Computed values

With mBJ, we obtain for N2ScY (C2/m) a hole effective mass (harmonic mean over directions) of 0.409 m_0. With PBE, we obtain for IrPtO4 (Cmmm) (+2% uniaxial strain along [100]) a mean atomic volume of 11.3 Å³ per atom. With PET-MAD-S 1.6 (machine-learned potential), we obtain for AuLuSSe (I41md) (remark: without LO-TO splitting) a highest Γ-point phonon frequency of 264 1/cm. Calculations on TaSbO5 (I4mm) (at 8 GPa) with r²SCAN+rVV10 yield a m_e* of 1.14 m_0. With PBE+D4, we obtain for N2SiZn (R3m) a hole effective mass (harmonic mean over directions) of 0.648 m_0, a Voigt–Reuss–Hill shear modulus of 91.28 GPa, a Hill-averaged Young's modulus of 234.0 GPa, a C11 of 322.8 GPa and a C12 of 114.8 GPa. With revPBE, we obtain for a sheet of HfZrSn2Se8 (+1.5% biaxial strain in its plane) a workfunction of 5.69 eV. Calculations on CoGe4Ni (R-3m) (-1% uniaxial deformation along [0001]) with PBE yield a density of electronic states g(E) within roughly 0.2 eV on either side of the Fermi level of 0.323 states/eV per atom. With PBE+D3(BJ), we obtain for Ge9SiSn2 (Cm) (+0.75% uniaxial deformation along [001]) a density of electronic states g(E) within roughly 0.4 eV on either side of the Fermi level of 0.046 states/eV per atom. Calculations on BaK3 (Fm-3m) with PBE yield a density of electronic states g(E) within roughly 0.2 eV on either side of the Fermi level of 1.191 states/eV per atom. Calculations on NbWMoSi6 (Fmm2) (+0.8% biaxial strain in the (001) plane) with PBEsol yield a mean atomic volume of 13.9 Å³ per atom. Calculations on 2H-S2Sn ([11-20]–[1-100] shear strain: +3%) with PET-MAD-S 1.6+D3(BJ) (machine-learned potential) yield a strain energy of 2.818 meV per atom and a tangential stress of 1.311 GPa. Calculations on Cd5Te6Zn (P31m) (-2% (0001) biaxial strain) with PBEsol yield a strain energy of 6.603 meV per atom and a mean in-plane normal stress in the tension-positive convention of -1.621 GPa.